Calculated properties

1. Ag(BF4)3 (space group R3c): r2SCAN electrons per atom (filled shells, Ag 4d) 9.0, band centre from the valence band top (filled shells, Ag 4d) -3.14 eV, electrons per atom (filled shells, B 2p) 0.8, band centre from the valence band top (filled shells, B 2p) -4.28 eV, electrons per atom (filled shells, F 2p) 5.5, band centre from the valence band top (filled shells, F 2p) -2.29 eV
2. As1 Co1 V1 (space group F-43m): r2SCAN electrons per atom (filled shells, V 3d) 3.9, band centre from the Fermi level (filled shells, V 3d) -2.50 eV, electrons per atom (filled shells, Co 3d) 7.9, band centre from the Fermi level (filled shells, Co 3d) -2.88 eV, electrons per atom (filled shells, As 4s) 1.6, band centre from the Fermi level (filled shells, As 4s) -12.80 eV
3. Br8 K1 Rb4 Tl3 (space group R-3m): r2SCAN+rVV10 electrons per atom (filled shells, Rb 4p) 6.0, band centre from the valence band top (filled shells, Rb 4p) -9.42 eV, electrons per atom (filled shells, K 3p) 6.0, band centre from the valence band top (filled shells, K 3p) -12.13 eV, electrons per atom (filled shells, Tl 6s) 2.0, band centre from the valence band top (filled shells, Tl 6s) -3.19 eV
4. In1 Ir1 Y4 (space group F-43m): r2SCAN electrons per atom (filled shells, In 5p) 2.4, band centre from the Fermi level (filled shells, In 5p) -2.04 eV
5. Zn4 Zr1 (space group Fm-3m): r2SCAN electrons per atom (filled shells, Zr 4d) 3.9, band centre from the Fermi level (filled shells, Zr 4d) -1.88 eV, electrons per atom (filled shells, Zn 3d) 10, band centre from the Fermi level (filled shells, Zn 3d) -7.61 eV
6. Br4 O1 Ta1 Tl1 (space group C2): r2SCAN+rVV10 electrons per atom (filled shells, Tl 6s) 1.9, band centre from the valence band top (filled shells, Tl 6s) -3.56 eV, electrons per atom (filled shells, Tl 6p) 0.6, band centre from the valence band top (filled shells, Tl 6p) -2.61 eV, electrons per atom (filled shells, Ta 5d) 2.7, band centre from the valence band top (filled shells, Ta 5d) -3.71 eV
7. ScZrIn2 (space group Pmmm): r2SCAN electrons per atom (filled shells, In 5p) 2.4, band centre from the Fermi level (filled shells, In 5p) -2.68 eV
8. AcCuS2 (space group P21/c): r2SCAN electrons per atom (filled shells, Cu 3d) 9.7, band centre from the valence band top (filled shells, Cu 3d) -2.03 eV, electrons per atom (filled shells, Ac 6d) 1.8, electrons per atom (filled shells, Ac 5f) 0.4, band centre from the valence band top (filled shells, Ac 5f) -2.57 eV, electrons per atom (filled shells, S 3p) 4.7